Calculated properties

compound & system & theory & remark & log10(rate/s⁻¹) per free site from the gas at 1 Torr, 1350 °C & log10(rate/s⁻¹) per free site from the gas at 1 Torr, 1600 °C \\
\hline
otherwise H-terminated 4H-SiC(000$\bar{1}$) & reaction NH3(g) → NH2* + H* (dissociative adsorption) at two neighbouring top atoms (bare C and bare C), 0.98 nm² cell & transition-state theory on RPBE//r²SCAN+rVV10 & r2SCAN+rVV10 missed its lab check on barriers; a spin crossing wasn't calculated & 3.3 & 3.2 \\